{"compound": "Y4Cu6MnS10", "space_group": "P-1", "method": "r2SCAN shifted to the HSE06 gap", "refractive index for 589 nm light polarised at an angle of 28° to the a-axis": 3.02, "refractive index at 589 nm in a direction 19° from the b axis": 3.11, "refractive index at 589 nm at 38° to the c axis": 3.15}
{"compound": "Y5PtAg4", "space_group": "P4/mmm", "method": "r2SCAN meta-GGA", "remark": "metallic, and in good metals electrons carry most of the heat", "B/G ratio": 2.57, "compressional wave velocity [km s⁻¹]": 3.97, "transverse speed of sound [km s⁻¹]": 2.01, "average sound speed v_avg [km s⁻¹]": 2.26, "θ_Debye [K]": 235, "κ_min [W/m-K]": 0.55}
{"compound": "Pd3Zr3Mg2", "space_group": "P63/mcm, No. 193", "method": "r2SCAN meta-GGA", "unscreened free-carrier plasma energy ħω_p [eV]": 2.83, "smallest eigenvalue of the unscreened plasma frequency tensor [eV]": 2.50, "lowest bulk plasmon energy [eV]": 10.66, "Q_LSP (−ε′/ε″) at 633 nm": 0.25, "solar absorptance of an opaque sample [%]": 40, "visible light transmittance of a 10 nm film [%]": 25}
{"compound": "KMgNiAtO6", "space_group": "P312", "method": "r2SCAN+U", "n(O 2p) per atom summed over filled states": 5.0, "occupied O 2p band center relative to the valence band maximum [eV]": -2.34}
{"compound": "TlBa2PuO6", "space_group": "C2/m", "method": "r2SCAN+U", "largest on-site spin moment (sphere-integrated) [μB]": 1.32}
{"compound": "PdMgAgF6", "space_group": "C2/c, No. 15", "method": "HSE06 hybrid DFT", "calculated direct band gap [eV]": 1.73}
{"compound": "Na2KP", "space_group": "Pmmn, No. 59", "method": "r2SCAN+SOC", "r²SCAN bandgap including SOC [eV]": 0.77}
{"compound": "KTlHgF6", "space_group": "P312", "method": "r2SCAN meta-GGA", "principal EFG component Vzz at the F site [×10²¹ V/m²]": -8.26, "EFG asymmetry parameter η at the F site": 0.88}
{"compound": "Ga2Pd3NiLa2", "space_group": "P3m1, No. 156", "method": "r2SCAN meta-GGA", "unscreened free-carrier plasma energy ħω_p [eV]": 4.73, "smallest eigenvalue of the unscreened plasma frequency tensor [eV]": 3.26, "lowest bulk plasmon energy [eV]": 12.25, "Q_LSP (−ε′/ε″) at 633 nm": 0.08, "solar absorptance of an opaque sample [%]": 40, "visible light transmittance of a 10 nm film [%]": 36}
{"compound": "Rh5VMg4", "space_group": "P4/mmm, No. 123", "method": "r2SCAN meta-GGA", "MFA critical temperature Tc [K]": 87, "paramagnetic Curie temperature θp [K]": 87, "magnon energy bandwidth [meV]": 112}
{"compound": "Al2Ca3Sb4", "space_group": "Pnnm, No. 58", "method": "r2SCAN+rVV10", "C44 [GPa]": 40.9, "C55 [GPa]": 26.5, "C66 [GPa]": 20.2}
{"compound": "Al9Hf2Sc", "space_group": "P4/mmm, No. 123", "method": "r2SCAN meta-GGA", "shear modulus [GPa]": 75.6, "E-modulus [GPa]": 184, "lateral contraction ratio ν": 0.21, "calculated density [g/cm3]": 5.30, "hydrostatic bulk modulus [GPa]": 107, "elastic anisotropy index Aᵁ": 0.03}
{"compound": "Tc3GdBa4O12", "space_group": "C2/m, No. 12", "method": "r2SCAN meta-GGA", "n(Tc 4d) per atom summed over filled states": 4.7, "mean energy of the filled technetium 4d states measured from the Fermi level [eV]": -4.02, "n(O 2p) per atom summed over filled states": 5.0, "mean energy of the filled oxygen 2p states measured from the Fermi level [eV]": -3.67}
{"compound": "NiNb2Te5", "space_group": "Cmcm, No. 63", "method": "r2SCAN+rVV10", "real permittivity ε′ at 633 nm": 6.4, "imaginary dielectric function ε2(633 nm)": 15}
{"compound": "HfCu2Li2Te4", "space_group": "C2/m, No. 12", "method": "r2SCAN+rVV10", "cell volume per atom [Å3/atom]": 23.5}
{"compound": "HgAsF6Br", "space_group": "P1, No. 1", "method": "r2SCAN+rVV10 shifted to the HSE06 gap", "refractive index at 589 nm in a direction 29° from the b axis": 1.60, "refractive index at 589 nm at 24° to the c axis": 1.68, "refractive index at 589 nm for light polarized along a": 2.15}
{"compound": "Al2IrNb", "space_group": "P4/mmm, No. 123", "method": "r2SCAN meta-GGA", "intraband plasma frequency [eV]": 5.03, "root-mean-square Fermi velocity [×10⁵ m/s]": 7.45, "ρλ [×10⁻¹⁶ Ω m²]": 15.0, "smallest intraband plasma frequency [eV]": 4.97, "maximum plasma energy ħω_p [eV]": 5.16, "ρ0λ along the best axis [×10⁻¹⁶ Ω m²]": 14.5}
{"compound": "RbBiS2O8", "space_group": "R-3, No. 148", "method": "r2SCAN meta-GGA", "average Bader volume of Rb [Å³]": 26.1, "average Bader volume of Bi [Å³]": 17.7, "average Bader volume of S [Å³]": 3.6, "average Bader volume of O [Å³]": 16.7}
{"compound": "Tl6Se2IBr2", "space_group": "C2/m, No. 12", "method": "r2SCAN+rVV10", "DOS(EF) (with SOC) [per eV per atom]": 0.42}
{"compound": "RhCa5", "space_group": "C2/m, No. 12", "method": "r2SCAN meta-GGA", "number of electrons per f.u. not assigned to any atom": 0.46}
{"compound": "SnZr3S", "space_group": "Pnma, No. 62", "system": "119Sn Mössbauer spectroscopy", "method": "r2SCAN meta-GGA", "Sn IS vs. CaSnO3 or SnO2 [mm/s]": 1.66, "tin quadrupole splitting Δ [mm/s]": 0.43, "principal EFG component Vzz at the Sn site [×10²¹ V/m²]": -5.16, "EFG asymmetry parameter η at the Sn site": 0.01}
{"compound": "InAu6Y", "space_group": "Pmm2, No. 25", "method": "r2SCAN meta-GGA", "shear modulus [GPa]": 18.7, "E-modulus [GPa]": 53.2, "lateral contraction ratio ν": 0.42, "calculated density [g/cm3]": 15.1, "hydrostatic bulk modulus [GPa]": 117, "elastic anisotropy index Aᵁ": 0.78}
{"compound": "InPt9Hf2", "space_group": "P4/mmm, No. 123", "method": "r2SCAN meta-GGA", "CIE 1976 lightness": 82, "CIE a*": 0.00, "color parameter b*": 1, "CIELAB chroma": 1}
{"compound": "SnCu4Pd7", "space_group": "P-3m1, No. 164", "method": "r2SCAN meta-GGA", "nearest-neighbour Cu–Cu distance [angstrom]": 2.45, "nearest-neighbour Pd–Cu distance [angstrom]": 2.54, "nearest-neighbour Pd–Sn distance [angstrom]": 2.61}